Simulation summary

Compound; Symmetry; System; Theory; Remark; Result
amorphous In-Zn oxide (In:Zn = 2:1); -; In atom (bonded to 4 O at 2.06 to 2.15 Å), defect-free, quenched sample 4; r²SCAN; "such values missed their lab check, which had only other elements; a learned potential made the glass"; "nuclear quadrupole interaction constant C_Q(¹¹⁵In) 193 MHz; EFG tensor asymmetry 0.21"
p(2×2)-O on Ru(0001) at a quarter monolayer in hcp hollows; -; "gain peak (mostly the C-C stretch of CH bonded to two C and Pt; the highest in wavenumber of 3 such) in the infrared difference spectrum (after less before, reacting groups only, field normal to the surface, 20 cm-1 line width) of the step Pt(MeCp)Me3 → Pt(MeCp)Me2* + Me*, slab model with a cell area of 1.0 nm²"; r2SCAN+rVV10; "not checked against measurements; the product may have lower forms"; integrated absorption intensity A gained per cell, as for one IR line of equal height 12 km/mol
alpha-calcium difluoride; -; interstitial F (F_i), net magnetization 1 μB (q = 0), 0 μB (q = -1); DD-r2SCAN; -; "(0/1-) CTL above the VBM 4.15 eV; (0/1-) CTL below the CBM 8.61 eV"
an S vacancy with added H near the interface of h-BN on monolayer MoS2; -; 1.5 Å into the monolayer MoS2 from interface 1; TASK; "one site in one model; shallow levels aren't counted; includes a wider rearrangement of the stack"; "stable charge state with the Fermi level at the VBM of monolayer MoS2 1 e; stable charge state with the Fermi level at the conduction band minimum of monolayer MoS2 -1 e"
Si(111), with one H on each top Si atom; -; "etch step (*Si)2SiI2 + I(g) → (*Si)SiI3 + *Si• (I• breaking the Si-Si back bond; once the site has reacted with 1 HI), 1.15 nm² cell"; HSE06-D3(BJ)//r2SCAN+rVV10; "not checked against measurements; without the halogen atom's spin-orbit coupling"; ΔE_ads before reaction (negative if bound) -0.69 eV
gaseous Ru(Me-amd)(CO)2; -; name: dicarbonyl(N,N'-dimethylacetamidinato)ruthenium; G0W0@ωB97X-D3(BJ)//ωB97X-D3(BJ); not checked against measurements; "IE of occupied level 13, numbered from the top with degenerate levels merged 14.8 eV; IE of occupied level 14, numbered from the top with degenerate levels merged 15.1 eV; IE of occupied level 15, numbered from the top with degenerate levels merged 15.1 eV; IE of occupied level 16, numbered from the top with degenerate levels merged 15.4 eV; IE of occupied level 17, numbered from the top with degenerate levels merged 15.7 eV; IE of occupied level 18, numbered from the top with degenerate levels merged 16.3 eV"
Si2N2O (disilicon dinitride oxide); Cmc21; complex formed by an Al-on-Si substitution and a B-on-Si substitution (Al_Si–B_Si), charge +1, spin 3/2, about C1 symmetry, nucleus: N with 1 B at 1.66 Å and 2 Si at 1.81 to 1.82 Å, 2.58 Å from the atom with the most spin; PBEsol on HSE06 geometries; -; "¹⁴N isotropic hyperfine coupling constant 5.63 MHz; ¹⁴N dipolar HFCC A_dip (A∥ = A_iso + 2A_dip) 8.12 MHz; e²Qq/h (¹⁴N) 1.53 MHz; local spin population from Voronoi analysis 0.540 electrons"
a-InGaZnO (In:Ga:Zn = 1:3:6); -; "Zn atom (bonded to 5 O; 4.00 Å from the defect) at an O vacancy holding one H (charge -1; as H on metal; the missing O was bonded to 1 In, 1 Ga and 2 Zn; nearest metals Zn at 1.5 Å, Ga at 1.7 Å, Zn at 2.0 Å, In at 2.6 Å and Ga at 3.5 Å)"; LAK on r2SCAN geometries; "such values missed their lab check; a learned potential made the glass; metals trap two of the electrons, and in HSE06 such forms are almost never as stable as charge +1"; electric quadrupole interaction constant C_Q(⁶⁷Zn) 16.7 MHz
CuAu-type In0.5Ga0.5As; -; Be-on-Ga substitution (Be_Ga), In and Ga in alternate (001) planes (the real alloy is mostly random), charge -1, atom: As with 1 Be at 2.32 Å, 1 Ga at 2.47 Å and 2 In at 2.61 Å, 2.3 Å from the defect; r²SCAN; -; "ground-state q_Bader(As) -0.93 e; Bader charge difference Δq of As (defective minus pristine crystal) -0.24 e"
hydrolysis of the Si-P bond of SiF3-PH2 (a cluster model of phosphorus-doped silicon) in aqueous solution; -; +3 explicit H2O, pure H2O, associative; ωB97M-V/C-PCM//B3LYP-D4; "this method missed its lab check; in ωB97M-V/SMD it lies below a neighboring minimum, so is no barrier from that side"; relative Gibbs energy of TS2 (hydrogen transfer, 25 °C, separated reactants as zero) 21.0 kJ mol⁻¹
clean (10-10) facet of wurtzite ZnO; -; "band of the Zn-O stretch of O bonded to Mo and Zn (mixed with the Zn-O stretch of O bonded to Mo and three Zn; one mode per cell) at the reacting site after the step MoO2Cl2 → MoO2Cl* + Cl*, slab model with a cell area of 1.3 nm²"; rev-vdW-DF2; "such values missed their lab check in r2SCAN+rVV10; the product may have lower forms"; harmonic wavenumber 441 1/cm
GaN (gallium mononitride); -; complex formed by a Fe-on-Ga substitution and an O-on-N substitution (Fe_Ga–O_N), minimum-energy configuration at every charge state; HSE06; not checked against measurements; "change in defect formation energy at -1.5% volumetric strain under hydrostatic deformation, charge state 0 51 meV; change in defect formation energy at +1.5% volumetric strain under hydrostatic deformation, charge state 0 -52 meV; ΔE_form (-2% biaxial strain, (001) plane, q = 0) 102 meV; ΔE_form (+2% biaxial strain, (001) plane, q = 0) -150 meV; strain-induced shift in formation energy for the lowest-energy defect orientation, uniaxial stress along [100], -1% strain, q = 0 19 meV; strain-induced shift in formation energy for the lowest-energy defect orientation, uniaxial stress along [100], +1% strain, q = 0 -27 meV"
cubic scandium(III) oxide; Ia-3; Be in an interstitial position (Be_i), lowest-energy state along the hop path; r²SCAN; not checked against measurements; "lowest principal value of the defect elastic dipole, q = +2, Fermi energy at the valence-band maximum (expansion positive) 7.9 eV; elastic dipole tensor, middle principal component, q = +2, EF at VBM, positive if the defect expands the lattice 8.6 eV; highest principal component of the elastic dipole tensor, P_max (charge state +2, Fermi level at the valence band maximum, positive for expansion of the host) 12.1 eV"
bare cubic TaN(100), distorted; -; "C atom (bonded to H, 2 C and Mg; one of 4 alike) of intact adsorbed MgCp2, coverage 0.65 per nm²"; PBEsol ΔSCF on r2SCAN+rVV10 geometries; "not checked against measurements; the thin slab distorts; the surface is metastable, as it has a lower form; partly dissociated, with a bond stretched by over 18%; the slab is probably too thin, so it may be 0.4 eV off"; core-level C 1s binding-energy shift (relative to C bonded to H, 2 C and Mg in gaseous MgCp2, after adding the adsorbate-free surface's work function) -1.42 eV
reaction of SiH(OH)2-H with F⁻ in water that breaks the Si–H bond; -; 1 M etchant, 3 more waters treated explicitly, associative channel; LC-ωPBE-D3(BJ)/SMD//B3LYP-D4; "this method missed its lab check; in ωB97M-V/SMD it lies below a neighboring minimum, so is no barrier from that side"; Gibbs free energy of TS3 (H transfer) relative to the separated reactants at 25 °C 57.4 kJ mol⁻¹
amorphous In-Ga-Zn oxide (In:Ga:Zn = 1:2:1); -; "O atom (bonded to 2 Ga and 1 Zn; to 2 Ga and 2 Zn without the defect; 2.98 Å from the defect) at interstitial H (charge -1; as H on metal; nearest metals Zn at 1.6 Å, Zn at 1.8 Å, Zn at 2.9 Å, In at 3.3 Å and Ga at 3.5 Å)"; LAK on r2SCAN geometries; "such values missed their lab check; a learned potential made the glass; usually not the lowest form at this charge; includes a lasting rearrangement of the glass"; nuclear quadrupole coupling constant C_Q of ¹⁷O 4.75 MHz
ZnSe (zinc monoselenide); -; C-on-Zn substitution (C_Zn), neutral charge state, defect density 1×10²⁰ cm⁻³; HSE06 (partly with r2SCAN force constants) + T-matrix and Boltzmann transport; "the same calculation in r2SCAN missed its lab check; from a small supercell, whose images affect the defect strongly"; "reduction in lattice thermal conductivity at 300 K 51 %; Δ(1/κ) at 300 K 59 m K/kW"
IrSi (iridium monosilicide); Pnma; Cu-on-Ir substitution (Cu_Ir), chemical potentials bounded by the elemental phases or spontaneous vacancy formation, competing compounds not considered; r²SCAN; not checked against measurements; "defect formation energy of dissolved Cu, Ir-rich chemical potentials, bulk Cu reference 0.81 eV; defect formation energy of dissolved Cu, Si-rich chemical potentials, bulk Cu reference -0.66 eV"
O interstitial near the SiO2/4H-SiC(1-100) interface; -; depth 1.8 Å on the 4H-SiC side of interface 2, 1-C/1-Si bonded at q = +2, 3-fold Si bonded at q = -2; HSE06; "one site in one model; a metastable level; includes a wider rearrangement of the stack; this method missed its lab check; includes rebonding"; "vertical -2-to--1 level measured from the valence band maximum of 4H-SiC 0.70 eV; Franck-Condon shift in the final state of the -2 → -1 charge transition 1.30 eV; configuration-coordinate difference ΔQ between the -1 and -2 charge states 11.4 amu^½ Å"
a-InGaZnO (In:Ga:Zn = 5:1:3); -; "Ga atom (bonded to 4 O; 3.08 Å from the defect) at an O vacancy holding one H (charge -1; as H on metal; the missing O was bonded to 4 In; nearest metals In at 1.8 Å, In at 1.9 Å, In at 2.1 Å, In at 2.8 Å and Ga at 3.7 Å)"; HSE06 on r2SCAN geometries; "such values missed their lab check; a learned potential made the glass; it may ionize in a larger cell; metals trap two of the electrons, and in HSE06 such forms are almost never as stable as charge +1"; ⁷¹Ga quadrupolar coupling constant C_Q -17.4 MHz
bare (111)-oriented copper surface; -; "surface Cu atom (bonded to 9 Cu, and to O of the adsorbate; 0.1 Å above the adsorbate-free surface's top heavy atom; one of 4 alike) beside intact adsorbed Sn(OMe)4, surface coverage 1.14 nm⁻²"; RPBE ΔSCF on r2SCAN+rVV10 geometries; "its lab check passed, but had no case like this; partly dissociated, with a bond stretched by over 18%"; "Cu 2p3/2 binding energy (referenced to the Fermi level, calibrated to one measured line) 932.41 eV; XPS chemical shift of Cu 2p3/2 from the substrate component -0.40 eV"
a-In-Ga-O (cation ratio In:Ga = 2:1); -; "O vacancy (charge +1; the missing O was bonded to 2 In and 1 Ga; nearest metals Ga at 1.8 Å, In at 2.1 Å, In at 2.3 Å, In at 3.2 Å and Ga at 3.3 Å)"; HSE06 on r2SCAN geometries; "not checked against measurements; a learned potential made the glass; the structure isn't a minimum in HSE06; it may ionize in a larger cell; this form is never the stable one in HSE06"; "overall ESR hyperfine broadening from In, Ga and H nuclei (standard deviation σ) 106.1 mT; standard deviation of the full EPR spectrum due to In, Ga and H hyperfine splittings excluding the largest-contributing nucleus 70.6 mT; participation ratio (PR) of the spin density as a fraction of a roughly 180-atom cell 0.055"
crystalline AlP (F-43m) containing 6.25 Zn_Al impurities per hundred Al sites (1.5×10²¹ cm⁻³); -; non-SOC calculation, ordered array of neutral impurities, host at its undoped r2SCAN lattice constants; LAK on r2SCAN geometries; the same calculation in HSE06 missed its lab check; computed change in the gap between the host-like VBM and CBM on doping -0.074 eV
(101) facet of SiO2 (α-cristobalite) terminated by NH2 at an areal density of 4.9 nm⁻²; -; band of the Si-N stretch of NH2 bonded to Hf and Si (2 modes per cell) at the reacting site after the step N-H* + HfCl4 → N-HfCl3* + HCl, slab model with a cell area of 1.6 nm²; HSE06-D3(BJ); "such values missed their lab check in r2SCAN+rVV10; one of several forms of this termination; the product may have lower forms"; intensity-weighted band center in the harmonic approximation 836 1/cm